DFT results

Crystal; Symmetry; Case; Theory; Remark; Result
Ag4 Cu1 (110); I4/m; 13.4-Å-thick slab; PBEsol; -; electron work function 4.28 eV
Cr1 Mo1 N1 Pd1 W1; Pmmm; -; r2SCAN; -; volume 12.9 Å^3/atom
hcp aluminum (10-11); P63/mmc; 6.5-Å-thick slab; rev-vdW-DF2; -; density of states within about 0.2 eV of the Fermi energy 0.456 states/eV per atom
In2SbTe; P4/mmm; neutral In vacancy (next to 4 Sb and 2 Te), 32-atom cell; r2SCAN; -; "average outward movement of the atoms coordinating the defect site 0.101 Å; largest host-atom relaxation distance 0.213 Å"
Mo3 Nb1 W2; Cmmm; -; r2SCAN+SOC; -; density of states within about 0.2 eV of the Fermi energy 0.441 states/eV per atom
Al1 Co1 Nb1 (100); Pnma; 9.0-Å-thick slab; HSE06; doubtful: it includes the strain energy of another functional's geometry; γ_surf 2.48 J/m^2
O4 Sc2 Y1; Cmcm; neutral oxygen interstitial (O_i), 42-atom cell, μ_i = μ_i(pure element); MACE-MPA-0 (machine-learned potential); -; energy of formation -3.98 eV
Al5 Ba4 In1 Sr1; P-6m2; lanthanum atom occupying a barium lattice site (La_Ba) (14-fold site), substitution level 1/12; PBEsol; -; density of states within about 0.4 eV of the Fermi energy 0.658 states/eV per atom
Heusler ScPd2In; Fm-3m; (110) surface, 4.6 Å film; vdW-DF3-opt1; doubtful: it includes the strain energy of another functional's geometry; γ_surf 1.34 J/m^2
Sr2Cu3O5; Cmmm; Lu substituting for Sr, 1 in 8; r2SCAN+SOC; doubtful: it includes the strain energy of another functional's geometry; energy of substitution -1.92 eV
F1 Ga1 Mo1 O4 (100); P4/nmm; 13.6-Å-thick slab; SevenNet-l3i5+D3(BJ) (machine-learned potential); -; γ_surf 0.48 J/m^2
C1 N3 Zr4; P-3m1; -; r2SCAN; -; ΔE_f -1.64 eV/atom